[PBEsol+SOC] CuNiCoW [No. 47]: density of states within about 0.2 eV of the Fermi level = 1.524 states/eV per atom
[DFT-HSE06] V5Se2S2 [No. 12], +3.6% biaxial strain parallel to (001), zero out-of-plane strain: density of states within about 0.2 eV of the Fermi level = 0.442 states/eV per atom, energy relative to the unstrained cell = 36.07 meV/atom, mean in-plane stress, positive in tension = 9.887 GPa
[LDA+SOC] CuPtCoTi [No. 47], P = 6 GPa: density of states within about 0.2 eV of the Fermi level = 0.234 states/eV per atom, mean Fermi velocity = 3.469 10⁵ m/s
[SCAN] AgY4Mg3 [No. 123], at the lattice parameters of Mg3La4Ag: density of states within about 0.2 eV of the Fermi level = 0.983 states/eV per atom
[DFT (LDA)] MnFe3PtNi3 [P-4m2]: density of states within about 0.2 eV of the Fermi level = 1.141 states/eV per atom, spin polarisation near the Fermi level = 18.00 %, largest spin moment on one atom = 2.384 μB
[DFT-HSE06] LaCdIn2Al4 [P4/mmm], +3% uniaxial strain along [110], other dimensions held: density of states within about 0.2 eV of the Fermi level = 0.308 states/eV per atom
[r²SCAN+SOC] Al2B2P3Sb [No. 156], at the lattice parameters of Al2B2P3As: density of states within about 0.2 eV of the Fermi level = 0.219 states/eV per atom
[DFT-HSE06] CuAuSn [I4/mmm], +3.6% uniaxial strain along [100]: density of states within about 0.2 eV of the Fermi level = 0.251 states/eV per atom, energy relative to the unstrained cell = 6.856 meV/atom, uniaxial stress, positive in tension = 3.230 GPa
[DFT-HSE06] Sn2NbTaY2 [No. 115], +4.5% shear, axes [110] and [001]: density of states within about 0.2 eV of the Fermi level = 0.817 states/eV per atom, energy relative to the unstrained cell = 7.882 meV/atom, shear stress = 2.361 GPa
[DFT (LDA)] BaPdZn3 [Pm-3m], at 4 GPa: density of states within about 0.2 eV of the Fermi level = 0.538 states/eV per atom
[DFT-PBEsol] AlGaAu2Y [No. 129], (001)-plane biaxial strain: +0.8%: density of states within about 0.2 eV of the Fermi level = 0.476 states/eV per atom, mean in-plane stress, positive in tension = 0.769 GPa
[DFT-r2SCAN] Sn4Ir3 [No. 166]: density of states within about 0.2 eV of the Fermi level = 0.389 states/eV per atom
[DFT-r2SCAN] rock-salt hafnium carbide: density of states within about 0.2 eV of the Fermi level = 0.118 states/eV per atom, shear modulus (Hill average) = 199.2 GPa, Young's modulus (Hill average) = 473.5 GPa, elastic constant C11 = 537.1 GPa, elastic constant C12 = 111.6 GPa, elastic constant C44 = 190.6 GPa [expt.: shear modulus 195 GPa (B1 NaCl, 298 K), Young's modulus 424.4 GPa (ceramic, 298 K, sample density 11.94 g/cm3), C11 500 GPa (B1 NaCl, 298 K), C12 114 GPa (B1 NaCl, 298 K), C44 180 GPa (B1 NaCl, 298 K)]
[DFT-PBEsol] LaMg2As2 [No. 164], (0001)-plane biaxial strain: +3%: density of states within about 0.2 eV of the Fermi level = 0.436 states/eV per atom, mean in-plane stress, positive in tension = 2.968 GPa
[DFT (LDA)] NbTiSi4 [No. 22], uniaxially strained by -1.2% along [010]: density of states within about 0.2 eV of the Fermi level = 0.258 states/eV per atom
[DFT-PBEsol] SnZnAu2La [No. 129] (remark: doubtful): density of states within about 0.2 eV of the Fermi level = 0.299 states/eV per atom
[optB88-vdW] MoTiGe2Si2 [No. 22]: density of states within about 0.2 eV of the Fermi level = 0.408 states/eV per atom
[DFT-r2SCAN] Cu3Pd5 [No. 123], +0.75% shear, axes [100] and [001]: density of states within about 0.2 eV of the Fermi level = 0.947 states/eV per atom, energy relative to the unstrained cell = 0.220 meV/atom, shear stress = 0.681 GPa
[DFT-HSE06] Cu3Au-type Pt3Ti, uniaxially strained by -0.5% along [001] (remark: doubtful): density of states within about 0.2 eV of the Fermi level = 0.216 states/eV per atom
[MS-B86bl] ZnPd6Ta [No. 123]: density of states within about 0.2 eV of the Fermi level = 0.433 states/eV per atom
[DFT-PBEsol] Au3Ag5 [No. 38]: density of states within about 0.2 eV of the Fermi level = 0.297 states/eV per atom
[DFT (LDA)] Hf3Pd [Pm-3n]: density of states within about 0.2 eV of the Fermi level = 1.138 states/eV per atom
[DFT (LDA)] RuZrSi [No. 189], [11-20] axis strained by +4.5%, remaining dimensions unchanged: density of states within about 0.2 eV of the Fermi level = 0.520 states/eV per atom
[vdW-DF-C09] Zr3S3Se2Te [P3m1], -0.8% biaxial strain in the (0001) plane: density of states within about 0.2 eV of the Fermi level = 0.201 states/eV per atom